Simulation summary

Calculations on the step cyclo[CH(SiCl$_{2}$)CHCHCHCH]* → (C5H5)* + SiCl$_{2}$* on Mo/Si-terminated tetragonal MoSi$_{2}$(110) with rev-vdW-DF2 yield a d(Si–C) at the transition state for the bond being cleaved of 2.83 Å, a TS imaginary mode frequency with a frozen slab (absolute value) of 60 cm⁻¹, a transition-state net Bader charge of the adsorbate of -0.49 e and a ZPVE correction to the forward barrier height of -0.02 eV.
With r²SCAN+rVV10, we obtain for the band of the C-O stretch of O bonded to C and Ru (the lower in wavenumber of 2 such; one mode per cell) at the reacting site before the step W(CO)5* → W(CO)4* + CO* (earlier: W(CO)6 dissociates at its bond to CO) on clean Ru(0001) (slab model with a cell area of 1.0 nm²) a mean internuclear distance r of the bonds taking part in the stretch of 1.226 Å and a Cartesian spring constant between the bonded atoms along the internuclear axis of 54.6 eV/Å².
With r²SCAN+rVV10, we obtain for the reaction Si2Cl6(g) → Si2Cl5* + Cl* (dissociative adsorption) at the two atoms of one dimer (bare Ge and bare Ge) on otherwise H-covered Ge(001)-2×1 (2.56 nm² cell) (remark: this method missed its lab check on barriers; a barrierless path may exist) an activation energy from the adsorbed state of 0.42 eV, a transition state energy with respect to the isolated reactants of -0.10 eV, a reverse reaction barrier of 1.82 eV and an effective energy barrier (largest climb from any state to any later state on the path) of 0.42 eV.
Calculations on a complex of titanium incorporated on the hafnium sublattice and fluorine incorporated on the oxygen sublattice (Ti$_\text{Hf}$–F$_\text{O}$) in hafnon (hafnium orthosilicate) (charge -1, Cs symmetry, atom: the defect's F, with 1 Si and 1 Hf as neighbours) with DFT (r2SCAN) yield a single-atom spring constant k$_{max}$ along the stiffest direction with all other atoms clamped of 27.5 eV/Å², a middle eigenvalue of the on-site force-constant matrix with all other atoms held fixed of 5.74 eV/Å² and an on-site IFC (softest axis, other atoms fixed) of 3.05 eV/Å².
With r²SCAN+rVV10, we obtain for a shorted capacitor of wurtzite Al0.67Sc0.33N (0001) between Pt(111) electrodes (8 cation planes thick, ordered alloy with zigzag chains of the rarer cation, fcc Pt strained to fit the film, abrupt single-domain model, polarized from bottom to top, with one added H atom in the layer of cation plane 2 from the bottom, one per 55 Å², neutral cell, planes counted from the interface that the polarization points away from) (remark: not checked against measurements) an average Bader charge of the cations in cation plane 1 of 2.22 e, an average Bader charge of the cations in cation plane 2 of 2.23 e, an average Bader charge of the cations in cation plane 3 of 2.23 e, an average Bader charge of the cations in cation plane 4 of 2.23 e, an average Bader charge of the cations in cation plane 5 of 2.23 e and an average Bader charge of the cations in cation plane 6 of 2.23 e.
Calculations on W5Si3 (I4/mcm) (W5Si3-type structure, in shear on (110) along [1-11], other stresses relaxed) with DFT (r2SCAN) yield a length of the most stretched W–Si bond at 0% shear strain of 2.583 Å, a length of the most stretched W–Si bond at 1.4% shear strain of 2.598 Å, a length of the most stretched W–Si bond at 3.5% shear strain of 2.621 Å, a length of the most stretched W–Si bond at 7% shear strain of 2.669 Å, a length of the most stretched W–Si bond at 10.5% shear strain of 2.731 Å and a length of the most stretched W–Si bond at 14% shear strain of 2.809 Å.
With hybrid DFT (HSE06), we obtain for an N atom (bonded to 2 Si at 1.66 to 1.69 Å with an angle of 138°; 3.5 Å from the defect's centre; 0.3 Å into the Si from the interface) at an N vacancy (charge -1; 3.2 Å into the amorphous Si2N2O from the interface) in a stack of Si(001) with an overlayer of Si$_{2}$N$_{2}$O (remark: one small model of the interface) a ground-state intrinsic atomic orbital (IAO) charge on the nitrogen atom of -1.12 e.
With hybrid DFT (HSE06), we obtain for iridium incorporated on the titanium sublattice (Ir$_\text{Ti}$) in cubic STO (each chemical potential set to the energy per atom of the pure element) (remark: a hybrid suits this metal reservoir poorly; not checked against measurements) a defect formation energy at mid-gap of 7.93 eV, a preferred defect charge q with the electron chemical potential at mid-gap of 1 e, a ΔE$_{f}$(q = +2) with the Fermi energy at the VBM of 4.84 eV, a ΔE$_{f}$(q = +1) with the Fermi energy at the VBM of 6.27 eV, a ΔE$_{f}$(q = 0) with the Fermi energy at the VBM of 7.96 eV and a ΔE$_{f}$(q = -1) with the Fermi energy at the VBM of 9.80 eV.
Calculations on an O atom (bonded to 4 In; 2.74 Å from the defect) at an O vacancy (charge 0; the missing O was bonded to 4 In; nearest metals In at 1.4 Å, In at 2.1 Å, In at 2.2 Å, In at 2.5 Å and In at 3.8 Å) in amorphous 10:1:1 indium-gallium-zinc oxide with DFT (r2SCAN) (remark: not checked against measurements; a learned potential made the glass; it may ionize in a larger cell; with the core hole its sign may differ) yield an O 1s binding energy shift in the initial-state approximation, relative to the O mean in the pristine film of 0.10 eV and an initial-state ΔBE(O 1s) vs. the same atom without the defect of -0.13 eV.
With DLPNO-CCSD(T)/CBS//B3LYP-D4 plus ωB97M-V/SMD solvation, we obtain for the aqueous oxidation of the Si-Si bond of SiH(OH)2-SiH3 (a cluster model of silicon) by ClO⁻ (3 further explicit waters, etchant at 1 mol/L, multistep oxidation) (remark: this method missed its lab check) a relative Gibbs energy of the pre-reactive complex (25 °C, separated reactants as zero) of 16.9 kJ mol⁻¹, a free energy of the Si–O bond-forming transition state TS1 relative to the isolated reactants at 25 °C of 37.3 kJ mol⁻¹, a free energy of the adduct intermediate relative to the isolated reactants at 25 °C of 21.0 kJ mol⁻¹, a Gibbs energy of the second transition state relative to the separated reactants (Si-O forms, Si-Si breaks and O-Cl breaks, 25 °C) of 34.7 kJ/mol and a Gibbs free energy of the product complex relative to the separated reactants at 25 °C of -523.0 kJ mol⁻¹.
With DFT (PBEsol), we obtain for the band of the C-C stretch of CH bonded to two C and Hf (the lower in wavenumber of 2 such; one mode per cell) at the reacting site after the step O-H* + O-Hf(C5H5)(NMe2)2* → (O)2Hf(C5H5)(NMe2)* + HNMe2 (earlier: HfCp(NMe2)3 binds at O-H and loses NMe2 as HNMe2) on amorphous SiO$_{2}$ surface carrying 4.1 × 10¹⁴ OH/cm² (slab model with a cell area of 1.5 nm²) (remark: one small patch, and a learned potential made the glass; the product may have lower forms) a mean internuclear distance r of the bonds taking part in the stretch of 1.420 Å.
Calculations on Ti on Si's site next to interstitial N in 4H-SiC (P63mc) (4H polytype, charge +2, spin 1/2, on the quasi-cubic site of Si, about Cs symmetry, nucleus: Si with 4 C at 1.84 to 1.90 Å, 2.69 Å from the atom with the most spin, mean of 2 alike) with r²SCAN on HSE06 geometries (remark: the isotropic part lacks core polarization) yield an isotropic HFCC of ²⁹Si of -68.9 MHz and a ²⁹Si anisotropic hyperfine parameter b (with A∥ = a + 2b) of -13.8 MHz.